Calculated properties

Formula & Space group & Case & Functional & Remark & Magnetic moment per atom [μB per atom] \\
\hline
trigonal Pd₄Co₃Fe₃ & #156 & - & HSE06 & - & 1.7 \\
tetragonal Al₂Mn₂Ba & #139 & in the BaMn₂Sn₂ lattice & r2SCAN & - & 0.0 \\
rhombohedral MnNiCa₃O₆ & #167 & -3.6% biaxial (112̄0) strain at constant perpendicular cell length & LAK & not the ground state & 0.5 \\
rhombohedral Mn₆Te₅S & #146 & - & HISS & - & 0.0 \\